## a-InGaZnO (In:Ga:Zn = 3:1:2), In atom (neighbours O at 2.05, 2.11, 2.18 and 2.28 Å; nearest metal Zn at 2.91 Å; 2.23 Å from the defect) at an O vacancy (charge +1; the missing O was bonded to 2 In and 1 Ga; nearest metals Ga at 1.7 Å, In at 2.2 Å, In at 2.4 Å, Ga at 3.2 Å and Zn at 3.4 Å)
LAK on r2SCAN geometries results
remark: a learned potential made the glass; it may ionize in a larger cell; this form is never the stable one in HSE06
net s spin on the atom (in its PAW sphere): 0.027 electrons
net p spin on the atom (in its PAW sphere): 0.038 electrons
net d spin on the atom (in its PAW sphere): 0.018 electrons

## amorphous InGaZnO4, In atom (bonded to 6 O; 3.91 Å from the defect) (the lower in coupling of 2 such) at an O vacancy holding one H (charge -1; as H on metal; the missing O was bonded to 2 In and 2 Zn; nearest metals In at 2.0 Å, Zn at 2.0 Å, In at 2.5 Å, Zn at 2.8 Å and Ga at 3.6 Å)
LAK on r2SCAN geometries results
remark: such values missed their lab check, which had only other elements; a learned potential made the glass; it may ionize in a larger cell; metals trap two of the electrons, and in HSE06 such forms are almost never as stable as charge +1; the sign means little, as η is near 1
quadrupole coupling C_Q of ¹¹⁵In: 105 MHz

## the reaction 2 NiCp2(g) + Si3H8(g) → Ni2Si(s) + 2 cyclo[CH(SiH3)CHCHCHCH](g) + 2 CpH(g)
ωB97M(2) with measured sublimation enthalpies and rev-vdW-DF2's formation energy of the solid results
remark: the same calculation in ωB97M-V missed its lab check
reaction enthalpy at 298 K: -1.87 eV

## amorphous HfO2 with 6.7 OH per nm², reaction O-H* + HfCp2Me2 → O-Hf(C5H5)2Me* + CH4 (HfCp2Me2 = bis(cyclopentadienyl)dimethylhafnium) at a full inhibitor layer of acetylacetone (enol) (bound by Hacac + OH* → C5H7O2* + H2O; 3.3 per nm²), 1.19 nm² cell
optB88-vdW//r2SCAN+rVV10 results
remark: not checked against measurements; a surface atom is drawn up, over an unknown barrier; an unconfirmed saddle; one patch of a glass that a learned potential made
transition-state energy (relative to the separated reactants): 1.30 eV
activation barrier (from the adsorbed state): 2.14 eV
shift of the transition-state energy by the inhibitor (inhibited less uninhibited surface, each at its best site): 1.76 eV

## a-InGaZnO (In:Ga:Zn = 2:1:1), In atom (bonded to 6 O; 3.95 Å from the defect) at an O vacancy holding one H (charge +1; as H on metal; the missing O was bonded to 1 In, 1 Ga and 1 Zn; nearest metals Zn at 1.7 Å, In at 2.1 Å, Ga at 2.5 Å, Ga at 3.0 Å and Zn at 3.6 Å)
LAK on r2SCAN geometries results
remark: such values missed their lab check, which had only other elements; a learned potential made the glass; includes a lasting rearrangement of the glass
quadrupole coupling C_Q of ¹¹⁵In: -148 MHz

## reaction 5 TaF5(g) + 37/4 SiCl4(g) + 37/2 H2(g) → Ta5Si3(s) + 25/4 SiF4(g) + 37 HCl(g)
RPBE//rev-vdW-DF2 results
remark: this method missed its lab check, putting depositions too far uphill
electronic reaction energy: 17.94 eV
reaction free energy with each gas at 1 bar (200 °C): 10.72 eV
reaction free energy with each gas at 1 bar (300 °C): 9.18 eV
reaction free energy with each gas at 1 bar (400 °C): 7.65 eV

## Si(100) 2×1 with both atoms of every dimer bearing one H, etch step (*Si)2(*SiH)Si(OH) + H2O(g) → (*Si)2Si(OH)2 + *SiH2 (H2O breaking the Si-Si dimer bond), lateral cell area of 1.18 nm²
rev-vdW-DF2//r2SCAN+rVV10 results
remark: not checked against measurements
adsorption energy before reaction (negative if bound): -0.41 eV
reaction energy (from the separated reactants to the product): -0.99 eV

## vanadium and nitrogen co-doped monoclinic HfO2 (P21/c) with cation-site and anion-site dopant fractions of 3.12% and 1.56% respectively, 0 GPa, Hf31VO63N quasirandom supercell, single configuration
r2SCAN+rVV10 results
mean Bader charge of V: 2.17 e
mean Bader charge of Hf: 2.72 e
mean Bader charge of O: -1.35 e
mean Bader charge of N: -1.14 e

## gaseous ZrCl2⁺, doublet, cation of: zirconium dichloride
ωB97X-D3(BJ) results
Zr-Cl distance (center to ligand): 2.250 Å
Cl-Zr-Cl angle: 113 degrees

## ligand redistribution Zn(CH3)2(g) + Si2H6(g) → ZnH(CH3)(g) + CH3SiH2SiH3(g)
ωB97X-D3(BJ) results
activation entropy at 298 K and 1 bar (from separated reactants, singlet path): -153.8 J/(mol K)
zero-point contribution to the activation enthalpy (from separated reactants, singlet path): 5.8 kJ/mol

## Ru(0001)-(2×2) with 0.25 ML of O in hcp sites, surface Ru atom (bonded to H and 9 Ru; 1.2 Å below the adsorbate-free surface's top heavy atom) beside adsorbed atomic H, surface coverage 0.99 nm⁻²
r2SCAN on r2SCAN+rVV10 geometries results
Bader charge of Ru (ground state): 0.05 e
Bader charge of Ru (with the core hole, counting its charge): -0.25 e

## a-InGaZnO (In:Ga:Zn = 1:3:2), O atom (bonded to 1 In, 1 Ga and 1 Zn; 2.57 Å from the defect) at interstitial H (charge -1; as H on metal; nearest metals Zn at 1.7 Å, Zn at 1.7 Å, Ga at 2.8 Å, Ga at 3.0 Å and Ga at 3.4 Å)
HSE06 on r2SCAN geometries results
remark: such values missed their lab check; a learned potential made the glass; usually not the lowest form at this charge
quadrupole coupling C_Q of ¹⁷O: 4.96 MHz

## H/W(110) at a coverage of 3.5 atoms/nm², recoil ejection of H from the surface, T = 0 K, cell area A = 0.85 nm², outward recoil ⊥ surface, outermost H bound to 3 substrate W atoms
DFT (r2SCAN) results
remark: this method missed its lab check on differences between elements' cohesive energies
frozen-atom removal energy (to take neutral H far away with every atom frozen): 3.23 eV

## amorphous In-Ga-Zn oxide (In:Ga:Zn = 1:1:2), O atom (bonded to 1 In, 1 Ga and 1 Zn; 3.59 Å from the defect) at an O vacancy (charge 0; the missing O was bonded to 1 In and 2 Zn; nearest metals In at 1.8 Å, Zn at 1.8 Å, Zn at 2.2 Å, Zn at 2.8 Å and In at 3.4 Å)
DFT (r2SCAN) results
remark: such values missed their lab check; a learned potential made the glass
quadrupole coupling C_Q of ¹⁷O: 4.42 MHz
field-gradient asymmetry η: 0.40

## Lu5Pt3 (P63/mcm), relaxed using the r2SCAN functional
LAK results
product ρλ of resistivity and mean free path (constant mean free path, along a): 23.1 ×10⁻¹⁶ Ω m²
product ρλ of resistivity and mean free path (constant mean free path, along c): 12.4 ×10⁻¹⁶ Ω m²
product ρλ of resistivity and mean free path (constant mean free path, from the conductivity's mean over directions): 18.0 ×10⁻¹⁶ Ω m²

## In_5 cluster on α-cristobalite SiO2(101) with 4.9 single silanols per nm², best structure from the search, no reaction with the substrate
DFT (PBEsol) results
remark: the same calculation in r2SCAN+rVV10 missed its lab check; a larger cell may hold a lower, longer shape
energy to detach one atom as an isolated adatom: 1.51 eV